Simulation summary

HSE06+BSE gives Ba2CN2BrI in Cm (at 6 GPa) an exciton binding energy (lowest direct state) of 1.052 eV, a photon energy of the first optically allowed exciton resonance of 4.354 eV and an index of refraction n at a wavelength of 589 nm accounting for electron-hole attraction of 2.149.

G0W0+BSE predicts that TiBaF₆ in R3̄m, no. 166 (+1.2% strain applied along the [112̄0] axis) has an exciton binding energy (lowest direct state) of 3.042 eV, a photon energy of the first optically allowed exciton resonance of 6.259 eV and an index of refraction n at a wavelength of 589 nm accounting for electron-hole attraction of 1.607.

HSE06+BSE gives ferroelectric NbLiO₃ an exciton binding energy (lowest direct state) of 0.701 eV, a photon energy of the first optically allowed exciton resonance of 4.574 eV and an index of refraction n at a wavelength of 589 nm accounting for electron-hole attraction of 2.364. When it is measured, the refractive index is 2.3 (single crystal, birefringent).

HSE06+BSE predicts that SrO₂ in C2/c, no. 15 has an exciton binding energy (lowest direct state) of 2.490 eV, a photon energy of the first optically allowed exciton resonance of 4.666 eV and an index of refraction n at a wavelength of 589 nm accounting for electron-hole attraction of 1.836.

HSE06+BSE gives KScSe2 in R-3m (on the lattice of KScS2) an exciton binding energy (lowest direct state) of 0.333 eV.

G0W0+BSE gives fluorite-type SrCl₂ an exciton binding energy (lowest direct state) of 0.774 eV and an index of refraction n at a wavelength of 589 nm accounting for electron-hole attraction of 1.788. As measured, it has a refractive index of 1.6.

HSE06+BSE predicts that K2YO6I in Fm-3m (+2% biaxial strain in the (001) plane) has an exciton binding energy (lowest direct state) of 1.272 eV and an index of refraction n at a wavelength of 589 nm accounting for electron-hole attraction of 1.931.

HSE06+BSE predicts that CaRbSbCl₆ in P312, no. 149 has an exciton binding energy (lowest direct state) of 1.200 eV, a photon energy of the first optically allowed exciton resonance of 3.251 eV and an index of refraction n at a wavelength of 589 nm accounting for electron-hole attraction of 2.005.